Computed values

[ωB97M-V/C-PCM//B3LYP-D4] the aqueous cleavage of the Si-N bond of Si(NHSiH3)(NH2)2-NH2 (a cluster model of silicon nitride) by H2F3⁻, 3 further explicit waters, etchant at 1 mol/L, associative path (remark: this method missed its lab check; ωB97M-V's Si-N barriers are far below those from measured etch rates): Gibbs free energy of activation ΔG‡ at 25 °C for the greatest climb from the reactants or any previously reached minimum = 34.9 kJ/mol, log₁₀(k_TST/s⁻¹) per bond (25 °C, [etchant] = 1 M) = 6.7
[r2SCAN+rVV10] hydroxylated α-Al2O3(0001), with 15.3 bridging OH per nm², reaction O-WF5* + H2O → O-WF4(OH)* + HF (co-reactant's ligand exchange; following O-H* + WF6 → O-WF5* + HF; the grafted W is bonded to one O of the surface), 1.37 nm² cell: energy of the slab's highest occupied state with respect to vacuum prior to reaction = -6.95 eV, lowest unoccupied eigenvalue of the slab prior to the step (E_vac = 0) = -4.42 eV, outward dipole moment of the cell at the transition state relative to the unreacted surface = -0.17 e Å
[r2SCAN with semicore states] a-InZnO (In:Zn = 2:1), O atom (bonded to 2 In and 2 Zn at 1.97 to 2.18 Å), defect-free, melt-quenched sample 6 (remark: such values missed their lab check; a learned potential made the glass): ¹⁷O NMR quadrupolar coupling parameter C_Q = -2.40 MHz
[r2SCAN+rVV10//rev-vdW-DF2] surface reaction Co(CH3NC(CH3)NCH2)(Me-amd)(ads) → Co(Me-amd)(ads) + CH3NC(CH3)NCH2(ads) on CoSi2(110) (Co/Si termination), Me-amd: N,N'-dimethylacetamidinate (remark: the same calculation in rev-vdW-DF2 missed its lab check): intrinsic activation energy of the surface step, from the adsorbed reactant = 0.43 eV
[PBEsol on HSE06 geometries] bixbyite Y2O3, Ge_Y–Ge_Y pair, charge +1, spin 1/2, on the Y site with 6 O at a mean 2.28 Å and the Y site with 6 O at a mean 2.28 Å, about C1 symmetry, nucleus: Ge with 4 O at 1.77 to 1.81 Å, part of the defect, 3.89 Å from the atom with the most spin (remark: this charge is never the stable one; the isotropic part lacks core polarization): isotropic hyperfine coupling A_iso of the ⁷³Ge nucleus = -1.79 MHz, ⁷³Ge anisotropic hf coupling A_aniso (A∥ = A_iso + 2A_aniso) = -0.08 MHz
[DD-r2SCAN] ordered Hf0.5Zr0.5O2 in Pc, #7, H_i–C_O pair, O site, CN = 2 Hf + 1 Zr, ⟨d⟩ = 2.11 Å, M = 1 μB (q = 0) and 0 μB (q = -1), metastable geometry for q = -1 (remark: one charge is never the lowest (negative U); such values missed their lab check): Eem^vert (e⁻ capture, initial q = 0) = 1.92 eV, Franck-Condon photoionization energy for electron release from charge -1 = 4.23 eV
[BEEF-vdW on rev-vdW-DF2 geometries] clean AlN(10-10) surface, ordered monolayer of the phosphonic acid C4H11O3P (R-PO(OH)2 → RPO3H* + H*, R = butyl, H* on a surface anion), grafting density 3.24 molecules/nm², 1 per simulation cell (remark: this kind of calculation missed its lab check; such changes were mostly too negative; protons moved, so the layer isn't quite the equation's product): surface-dipole contribution to the work function change on coating (vacuum-level step, no band bending) = 0.88 eV
[DFT (r2SCAN)] ZrSi2 in Cmcm, #63, Rh_Si defect, energetically preferred site among the inequivalent ones: QTAIM atomic charge q(Rh) = -0.94 e, atomic magnetic moment of rhodium = 0 Bohr magnetons, trace of the relaxation volume tensor = 0.6 Å^3, closest Rh-Si contact = 2.51 Å, closest Rh-Zr contact = 2.86 Å
[r2SCAN molecular dynamics] InP in F-43m, #216, PKA on the P sublattice, single 17.2 eV recoil event, 4 In nearest neighbours, 144-atom supercell at 0 K, initial velocity ~3° from [-1-1-1] and 3° from the vector to one of those neighbours, aimed to miss the In atom 2.5 Å ahead by 0.1 Å (remark: may be off, as a trajectory didn't conserve energy well): instantaneous KE of the primary recoil (t = 39.32 fs) = 6.49 eV, instantaneous KE of the primary recoil (t = 57.67 fs) = 5.67 eV, instantaneous KE of the primary recoil (t = 87.47 fs) = 1.20 eV, instantaneous KE of the primary recoil (t = 132.72 fs) = 0.37 eV, instantaneous KE of the primary recoil (t = 195.33 fs) = 0.31 eV, instantaneous KE of the primary recoil (t = 289.25 fs) = 0.27 eV
[BEEF-vdW on rescaled rev-vdW-DF2 geometries] Si/Ti-terminated TiSi(210) with one Ti atom 0.4 Å below the surface replaced by In, unit-cell axes b < c < a (remark: the same calculation in rev-vdW-DF2 missed its lab check on pure metals): ΔE_sub (In from InH3(g) − 3/2 H2(g), Ti to Ti(s)) = -0.34 eV, ΔE_seg (this site minus the equivalent site at 5.1 Å depth) = -2.48 eV
[PW6B95-D3(BJ)//ωB97X-D3(BJ)] gas-phase protolysis Cu(dmap)2 + N2H4 → Cu(NH2NH)(dmap) + Hdmap, Hdmap: 1-dimethylamino-2-propanol, dmap: 1-dimethylamino-2-propoxide (remark: the same calculation in ωB97M-V missed its lab check on activation energies; the saddle lies below the separated products): enthalpy of activation at 298 K (doublet pathway, from separated reactants) = 31.0 kJ/mol
[RPBE on rescaled rev-vdW-DF2 geometries] outward diffusion of N at the Al-terminated Al3Ti(110) surface, the most weakly bound atom of an adsorbed layer of 10.0 N atoms/nm² (7 per cell), with the others left on the surface, from its most stable site up to 2.15 Å deep to that on the surface (remark: not checked against measurements; the layer reconstructs the surface, and other reconstructions may be lower; a whole plane shifted sideways, so it may depend on the slab's size; metastable, as a structure with a displaced host atom lies lower; the highest saddle may be that of a move along the surface; the saddle leads to a state with a displaced host atom; not the effective barrier, as the route passes a lower minimum that would trap the atom): ETS − EIS without zero-point energy = 0.98 eV